Simulation summary

Calculations on a neutral vacancy on the S sublattice (site 6 of 8) in V2WTaS8 in P3m1, trigonal (36 atoms/cell) with r2SCAN+D3(BJ) yield a density of states within about 0.4 eV of the Fermi energy of 0.350 states/eV per atom, a spin polarization near E_F of -19.25 %, a total spin magnetic moment of the cell of 5.315 μB and a maximum site-projected spin moment of 0.967 μB.
Calculations on RhIr3Cr12 in Fm-3, cubic with vdW-DF3-opt2 yield a density of states within about 0.4 eV of the Fermi energy of 1.390 states/eV per atom.
With r2SCAN+SOC, we obtain for ordered BaSn0.5Ge0.5 in P2_1/m, monoclinic a density of states within about 0.4 eV of the Fermi energy of 0.454 states/eV per atom.
With DFT (r2SCAN), we obtain for CoPt2Ni2 in I4mm a density of states within about 0.4 eV of the Fermi energy of 1.021 states/eV per atom, a spin polarization near E_F of -65.92 % and a maximum site-projected spin moment of 2.106 μB.
With DFT (r2SCAN), we obtain for a neutral S vacancy (site 4 of 4) in KV5S8 in C2/m (28-atom cell) a density of states within about 0.4 eV of the Fermi energy of 0.390 states/eV per atom, a spin polarization near E_F of 90.50 %, a total spin magnetic moment of the cell of 22 μB and a maximum site-projected spin moment of 2.095 μB.
Calculations on a substitutional Mn impurity at the vanadium site in V2MgO4 in I4_1/amd, tetragonal (1 in every 8 substituted) with r2SCAN+rVV10 (remark: not the ground state) yield a density of states within about 0.4 eV of the Fermi energy of 0.289 states/eV per atom, a spin polarization near E_F of 99.62 %, a total spin magnetic moment of the cell of 18 μB and a maximum site-projected spin moment of 3.822 μB.
With DFT (r2SCAN), we obtain for NiCuCo3Ru3 in Pmm2, orthorhombic a density of states within about 0.4 eV of the Fermi energy of 0.912 states/eV per atom, a spin polarization near E_F of -3.81 % and a maximum site-projected spin moment of 2.041 μB.
With rVV10, we obtain for a substitutional Ga impurity at the Re site (next to 4 S and 2 Se) in ReMoS3Se in Pmm2, orthorhombic (1 in every 4 substituted) a density of states within about 0.4 eV of the Fermi energy of 0.479 states/eV per atom.
With DFT (PBEsol), we obtain for In2Ir2Sr in I4/mmm, tetragonal a density of states within about 0.4 eV of the Fermi energy of 0.535 states/eV per atom.
Calculations on SnLa4AsS2 in P2/m, monoclinic with hybrid DFT (HSE06) yield a density of states within about 0.4 eV of the Fermi energy of 0.262 states/eV per atom.
Calculations on a neutral vacancy on the Hf sublattice (site 2 of 3) in W3Ti2Hf3C4 in P3m1, trigonal (48 atoms/cell) with hybrid DFT (HSE06) (remark: doubtful: the cells may differ in a second way, such as a distortion that only some of them made, so their differences needn't come from the stated change) yield a density of states within about 0.4 eV of the Fermi energy of 0.475 states/eV per atom.
Calculations on a substitutional P impurity at the Se site in WTa3S6Se2 in Imm2, orthorhombic (1 in every 4 substituted) with DFT-LDA yield a density of states within about 0.4 eV of the Fermi energy of 0.517 states/eV per atom.
Calculations on neutral Cu on the Pd site in GaCu2PdSc4 in R-3m, rhombohedral (32 atoms/cell) with r2SCAN+D3(BJ) yield a density of states within about 0.4 eV of the Fermi energy of 0.659 states/eV per atom.
With DFT (PBEsol), we obtain for Ir2Fe in C2/c, monoclinic a density of states within about 0.4 eV of the Fermi energy of 1.145 states/eV per atom and a maximum site-projected spin moment of 2.011 μB.
With hybrid DFT (HSE06), we obtain for In5Ag12Au2 in C2/m, monoclinic a density of states within about 0.4 eV of the Fermi energy of 0.225 states/eV per atom.
Calculations on neutral Zn on the Ir site in SnZnPdIr in I-4m2, tetragonal (32 atoms/cell) with DFT-LDA yield a density of states within about 0.4 eV of the Fermi energy of 0.429 states/eV per atom.
With DFT (PBEsol), we obtain for a neutral Ga vacancy in La6Ga2NO in Fm-3m (30-atom cell) a density of states within about 0.4 eV of the Fermi energy of 0.753 states/eV per atom.
Calculations on Cl substituting for P (8-fold site) in WP2 in C2/m (4.17% Cl) with HLE17 yield a density of states within about 0.4 eV of the Fermi energy of 0.343 states/eV per atom.
With optB88-vdW, we obtain for W3Ta2S5Se5 in Cm, monoclinic a density of states within about 0.4 eV of the Fermi energy of 0.257 states/eV per atom.
With HISS, we obtain for a substitutional C impurity at the B site in Ti4BN2 in Cmcm, orthorhombic (1 in every 6 substituted) a density of states within about 0.4 eV of the Fermi energy of 0.264 states/eV per atom.
Calculations on a substitutional Nb impurity at the Ti site in Mn4MoTi in F-43m, cubic (1 in every 4 substituted) with DFT (r2SCAN) yield a density of states within about 0.4 eV of the Fermi energy of 1.335 states/eV per atom.
With DFT (PBEsol), we obtain for neutral C in an interstitial position in Pt3RhCa2 in R-3m, rhombohedral (24 atoms/cell) a density of states within about 0.4 eV of the Fermi energy of 0.542 states/eV per atom.
Calculations on Mg12RhIn3 in P4/mmm with r2SCAN+D3(BJ) yield a density of states within about 0.4 eV of the Fermi energy of 0.407 states/eV per atom.
With DFT (r2SCAN), we obtain for a substitutional Ag impurity at the Zn site in SnZnRhRu in F-43m, cubic (1 in every 8 substituted) a density of states within about 0.4 eV of the Fermi energy of 0.379 states/eV per atom.
With r2SCAN+rVV10, we obtain for Zn2SnTiHf2N2 in Amm2, orthorhombic a density of states within about 0.4 eV of the Fermi energy of 0.501 states/eV per atom.
With hybrid DFT (HSE06), we obtain for a substitutional Cu impurity at the Mn site in Cu2Sb-type manganese aluminum germanide in P4/nmm, tetragonal (1 in every 8 substituted) a density of states within about 0.4 eV of the Fermi energy of 0.272 states/eV per atom, a spin polarization near E_F of -12.52 %, a total spin magnetic moment of the cell of 24.46 μB and a maximum site-projected spin moment of 3.904 μB.
With WC, we obtain for a substitutional P impurity at the Ge site in ordered Y2Si0.5Ge0.5S in I-4m2, tetragonal (1 in every 4 substituted) a density of states within about 0.4 eV of the Fermi energy of 0.211 states/eV per atom.
With DFT (r2SCAN), we obtain for a substitutional Br impurity at the S site in InSc2S in R-3m, rhombohedral (1 in every 7 substituted) a density of states within about 0.4 eV of the Fermi energy of 0.465 states/eV per atom.
Calculations on a substitutional In impurity at the Sn site (5-fold site) in Sn2IrRhCa in P4/nmm, tetragonal (25% In substitution) with HLE17 yield a density of states within about 0.4 eV of the Fermi energy of 0.483 states/eV per atom.
Calculations on a substitutional Cu impurity at the Pd site in PdNb2 in P4/nmm, tetragonal (1 in every 8 substituted) with hybrid DFT (HSE06) yield a density of states within about 0.4 eV of the Fermi energy of 0.654 states/eV per atom.
With DFT (r2SCAN), we obtain for Co17Sb in C2/m, monoclinic (intermediate defect pair) a density of states within about 0.4 eV of the Fermi energy of 0.819 states/eV per atom, a spin polarization near E_F of -63.14 %, a total spin magnetic moment of the cell of 58.59 μB, a maximum site-projected spin moment of 1.907 μB and a pair interaction energy (negative = attractive) of -0.137 eV.
With vdW-DF3-opt1, we obtain for Cu4Ca2GeAs3 in C222, orthorhombic a density of states within about 0.4 eV of the Fermi energy of 0.284 states/eV per atom.